First-principles data

Calculations on Ga4BP5 (I-4m2, tetragonal) with DFT-r2SCAN yield a transverse wave speed c_T in a polycrystalline solid of 4.028 km/s and a θ_D^el of 503.2 K.

Calculations on NaIn2I3 (Immm) with DFT (LDA) yield an E_form of -0.98 eV/atom.

Calculations on a sheet of Ge2S3Se with HSEsol yield a VBM depth below vacuum of 6.40 eV.

Calculations on LiSc4Co2 (R-3m) with DFT-PBEsol yield a density of 4.195 g cm⁻³, an average nearest-neighbor distance of 2.616 Å, a unit-cell edge length a of 4.469 Å, a unit cell dimension c of 20.91 Å and an average distance from the Co site to its 11 nearest neighbors of 2.804 Å.